Task: estimate the r²SCAN+rVV10 result for K3Sc3NpS8 (R-3m).
Answer: Sc quadrupolar coupling constant CQ (absolute value) 2.28 MHz and highest Sc NQR frequency 0.461 MHz

Q: What does r2SCAN give for GdPtF7 (P2_1/c)?
A: The elastic tensor component C46 is -20.5 GPa.

Q: What does r2SCAN give for K2Na3H5 (C2/m)?
A: The ΔHf is -0.27 eV/atom.

Task: estimate the r2SCAN result for Sc2Au3Zn5 (Cmc2_1).
Answer: PDOS(EF) of scandium 3d orbitals per eV per atom of Sc 0.90, PDOS(EF) of gold 5d orbitals per eV per atom of Au 0.054 and PDOS(EF) of zinc 3d orbitals per eV per atom of Zn 0.006

Task: estimate the r²SCAN+rVV10 result for C16H15NO3S2 (P-1).
Answer: m*_DOS (electrons) 6.8 m0, effective DOS Nc (T = 300 K) 4.4e+20 per cm³, energy separation to the next conduction band 0.09 eV, effective mass (holes) 7.9 m0, density of states effective mass of holes 10 m0 and effective DOS Nv (T = 300 K) 8.3e+20 per cm³

Q: What does r2SCAN give for Ca6N3H2Br (P-3m1)?
A: The ΔHf is -1.17 eV/atom.

Q: What does r2SCAN give for Ba2Sr(AsO4)2 (R-3m)?
A: The electron mass m* in the basal (ab) plane is 0.45 m0 and the electron m* (∥ c) is 0.42 m0.

Q: What does r²SCAN+rVV10 shifted to the HSE06 gap give for CsLiThTe3 (Cmcm)?
A: The calculated E_onset − Eg is 0.17 eV, the E_onset (direct absorption, α = 10/μm) is 2.78 eV, the direct-transition absorption coefficient α(589 nm) is 0.00 per μm and the ideal solar conversion efficiency of a 0.5 micron thick PV cell without phonon-assisted absorption is 11.9 %.